{"compound": "cubic Y2O3", "space_group": "Ia-3", "system": "Al on Y's site next to Zr on Y's site, charge -1, on the Y site with 6 O at 2.25 to 2.33 Å, atom: Al with 3 O at 1.82 to 1.86 Å and 2 Y at 2.98 to 2.99 Å, part of the defect", "method": "HSE06 ΔSCF on r2SCAN geometries", "remark": "such values missed their lab check, which had only other elements", "core-level Al 2p binding-energy shift (relative to Al on Y's site at charge 0) [eV]": -1.59}
{"compound": "Al2O3 on As-terminated In0.5Ga0.5As(001)", "system": "Al atom (bonded to 5 O at 1.84 to 2.12 Å and 1 As at 2.73 Å; bonded to the added O; 1.4 Å into the amorphous Al2O3 from the interface) at an As dangling bond (backed by one Al, one Ga and one In) with added OH (charge -1; spin moment 1 μB; 0.1 Å into the In0.5Ga0.5As from the interface) in a stack", "method": "PBEsol ΔSCF on HSE06 geometries", "remark": "atoms' shifts narrowly missed their lab check; one small model of the interface; the alloy is an ordered stand-in; the mean of any spin-split line; the passivant doesn't stay bonded at the defect; the defect has rebonded away from its first site; the frozen core made Al's shifts 12% off in test molecules", "core-level Al 2p binding-energy shift (relative to the mean line inside the amorphous Al2O3 without the defect) [eV]": -0.73}
{"compound": "amorphous HfO2 between Ti3AlC(001) electrodes", "system": "Al atom (bonded to 1 C at 2.17 Å, 5 Ti at 2.90 to 3.06 Å and 1 Hf at 3.33 Å; bonded to the added C; in the electrode's outer plane) at C on O's site (0.4 Å outside the electrode's outer plane) in a stack", "method": "r2SCAN ΔSCF", "remark": "atoms' shifts narrowly missed their lab check; one small model of the interface; includes a wider rearrangement of the stack; atoms move off their sites; the stack's own moments are left out; the frozen core made Al's shifts 12% off in test molecules", "core-level Al 2p binding-energy shift (relative to the mean line inside the electrode without the defect) [eV]": 0.45}
{"compound": "diamond (C)", "system": "complex of a substitutional aluminum atom and a substitutional tin atom (AlC–SnC), charge +1, atom: Al with 9 C at 1.80 to 2.11 Å and 1 Sn at 2.30 Å, part of the defect", "method": "HSE06 ΔSCF on r2SCAN geometries", "remark": "such values missed their lab check, which had only other elements; one k-point can split like atoms by about 0.3 eV", "core-level Al 2p binding-energy shift (relative to Al on C's site at charge -1) [eV]": 5.52}
{"compound": "Al2O3/4H-SiC(0001) stack", "system": "Al atom (bonded to 2 O at 1.78 to 1.84 Å, 1 C at 2.00 Å and 1 Al at 2.49 Å; 2.0 Å from the defect's centre; 1.1 Å into the amorphous Al2O3 from the interface at the C face (000-1) of 4H-SiC) at an O vacancy (charge -2; 1.8 Å into the amorphous Al2O3 from the interface at the C face (000-1) of 4H-SiC) in a stack", "method": "r2SCAN ΔSCF on HSE06 geometries", "remark": "atoms' shifts narrowly missed their lab check; one small model of the interface; the frozen core made Al's shifts 12% off in test molecules", "core-level Al 2p binding-energy shift (relative to the mean line inside the amorphous Al2O3 without the defect) [eV]": -3.06}
{"compound": "Al2O3-covered GaN(0001)", "system": "Al atom (bonded to 4 O at 1.75 to 1.89 Å; 2.4 Å from the defect's centre; 2.2 Å into the amorphous Al2O3 from the interface at the Ga face (0001) of GaN) at an O vacancy with added H (charge +1; 0.7 Å into the amorphous Al2O3 from the interface at the Ga face (0001) of GaN) in a stack", "method": "HSE06 ΔSCF", "remark": "atoms' shifts narrowly missed their lab check; one small model of the interface; the glass has partly ordered; the frozen core made Al's shifts 12% off in test molecules", "core-level Al 2p binding-energy shift (relative to the mean line inside the amorphous Al2O3 without the defect) [eV]": 0.70}
{"compound": "amorphous Al2O3 sandwiched between TaN(001) electrodes with 4.8 additional O atoms/nm²", "system": "Al atom (bonded to 5 O at 1.75 to 1.99 Å; bonded to the added O; 3.8 Å into the amorphous Al2O3 from the electrode's outer plane) at interstitial O (2.0 Å into the amorphous Al2O3 from the electrode's outer plane) in a stack", "method": "PBEsol ΔSCF on r2SCAN geometries", "remark": "atoms' shifts narrowly missed their lab check; one small model of the interface; the stack has a lower, rebuilt form; includes a wider rearrangement of the stack; atoms move off their sites; the shift's zero is unsure by a few tenths of an eV; the frozen core made Al's shifts 12% off in test molecules", "core-level Al 2p binding-energy shift (relative to the mean line 3 to 5.5 Å from the metal in the amorphous Al2O3 without the defect) [eV]": -0.71, "initial-state part of the Al 2p shift (relative to the mean line 3 to 5.5 Å from the metal in the amorphous Al2O3 without the defect) [eV]": -0.73, "final-state (screening) part of the Al 2p shift (relative to the mean line 3 to 5.5 Å from the metal in the amorphous Al2O3 without the defect) [eV]": 0.02}
{"compound": "amorphous Al2O3 on amorphous In3GaZn2O8", "system": "Al atom (bonded to 4 O at 1.78 to 1.89 Å; 1.9 Å from the defect's centre; 2.9 Å into the amorphous Al2O3 from the interface) at an O vacancy (charge 0; 3.3 Å into the amorphous Al2O3 from the interface) in a stack", "method": "HSE06 ΔSCF", "remark": "atoms' shifts narrowly missed their lab check; one small model of the interface; the frozen core made Al's shifts 12% off in test molecules", "core-level Al 2p binding-energy shift (relative to the same atom without the defect) [eV]": -0.60}
{"compound": "quartz (SiO2)", "space_group": "P3221", "system": "complex of silicon-site aluminum and oxygen-site sulfur (AlSi–SO), charge +3, atom: Al with 4 O at 1.65 to 1.89 Å, part of the defect", "method": "PBEsol ΔSCF on r2SCAN geometries", "remark": "such values missed their lab check, which had only other elements", "core-level Al 2p binding-energy shift (relative to Al on Si's site at charge -1) [eV]": 6.27}
{"compound": "rhombohedral LaAlO3", "space_group": "R-3c", "system": "interstitial H next to interstitial H, charge +2, atom: Al with 6 O at 1.82 to 2.03 Å, 2.0 Å from the defect", "method": "PBEsol ΔSCF on r2SCAN geometries", "remark": "such values missed their lab check, which had only other elements", "core-level Al 2p binding-energy shift (relative to the perfect crystal) [eV]": 0.46}
{"compound": "AlN", "system": "complex of aluminum-site beryllium and a vacancy on the nitrogen sublattice (BeAl–VN), charge +2, atom: Al with 4 N at 1.82 to 2.22 Å, 2.6 Å from the defect", "method": "PBEsol ΔSCF on r2SCAN geometries", "remark": "such values missed their lab check, which had only other elements", "core-level Al 2p binding-energy shift (relative to the perfect crystal) [eV]": 1.31}